Simulation summary

r²SCAN predicts that Co diffusion along the Σ27 (115)[1-10] symmetric tilt grain boundary in fcc Cu (remark: this method missed its lab check) has an energy of the substitutional Co above the most stable state of Co there of 0.00 eV, an energy of the pair of substitutional Co and a vacancy on Cu sites above the most stable state of Co there of 0.88 eV and an energy of the Co interstitial or interstitialcy above the most stable state of Co there of 1.45 eV.